DFT results

Calculations on Hf2TiO5 (space group Pca21) with r2SCAN+U yield a crystal density of 8.54 g/cm³.
With r2SCAN+rVV10, we obtain for SbBr (space group #11) a magnetization M of 0.00 μ_B/atom.
With DFT-r2SCAN, we obtain for LiV7As8 (space group #12) a crystal density of 6.08 g/cm³, a cohesive energy of 4.19 eV atom⁻¹ and a D(EF) of 0.372 per eV per atom.
With r2SCANh, we obtain for barium titanium sulfide (space group #14) a heat of formation of -1.99 eV atom⁻¹.
Calculations on La3Th2Ga3 (space group P4/mbm) (no spin) with DFT-r2SCAN yield a crystal density of 7.86 g/cm³, a cohesive energy of 4.48 eV atom⁻¹ and a D(EF) of 0.891 per eV per atom.
Calculations on HgMnF4 (space group #109) with r2SCAN+U yield a volume of 14.8 Å^3/atom.
With DFT-HSE06, we obtain for Cd17Br32 (space group #148) a calculated lowest direct bandgap of 1.05 eV.
With DFT-r2SCAN, we obtain for W2Be2C3 (space group #194) a volume of 8.8 Å^3/atom.
Calculations on TaCo2As3 (space group Pmn21) with r2SCAN+rVV10 (remark: the magnetic order is undecided) yield a magnetization M of 0.07 μ_B/atom.
With DFT-r2SCAN, we obtain for YZn4Ge2 (space group #12) a crystal density of 6.53 g/cm³, an energy relative to competing phases of 45 meV atom⁻¹, a cohesive energy of 2.85 eV atom⁻¹ and a D(EF) of 0.22 per eV per atom.
Calculations on the (201) strontium peroxide surface (space group #71) with DFT-r2SCAN yield a γ_surf of 0.48 J/m2.
Calculations on HfZrSnO5 (space group Cmc21) with r2SCAN+rVV10 yield a magnetization M of 0.00 μ_B/atom.
Calculations on Cr2SnSe5 (space group #52) with r2SCAN+rVV10 yield a magnetization M of 0.00 μ_B/atom.
With r2SCAN+rVV10, we obtain for BeAl2As2Te (space group #156) a magnetization M of 0.00 μ_B/atom.
Calculations on tantalum nitride (space group #174) with DFT-r2SCAN yield a magnetization M of 0.00 μ_B/atom.
With DFT-r2SCAN, we obtain for Pa2IrAl3 (space group #194) a volume of 18.7 Å^3/atom.